Calculated properties

one-shot HSE06 on r2SCAN+rVV10 orbitals and geometries gives an unsupported ultrathin film of rutile-phase TiO<sub>2</sub> (P42/mnm) consisting of 6 cation planes parallel to (110) (p(2×1), clean surfaces, 1 substitutional Mg at Ti sites with 1 O vacancy per 38 Å² cell, dopants in the surface cation layer) (remark: not checked against measurements) a solution energy (taking up rock-salt MgO and giving off rutile TiO2) of 1.135 eV per Mg. r2SCAN+rVV10 gives a free-standing (001) film of 6 cation layers cut from polar orthorhombic (Pca21) Hf0.5Zr0.5O2 (polar axis c, Hf and Zr in alternate planes, 1×2 cell, with 2 × (OH⁻ added on the positive face and H⁺ added on the negative face), doped with 1 Mg for Hf and 1 O vacancy per 53 Å² cell, dopants in the outermost cation layer at the polarization's positive face) (remark: not checked against measurements) a Mg solution energy with rocksalt MgO as source and monoclinic HfO<sub>2</sub> as sink of 0.328 eV per Mg.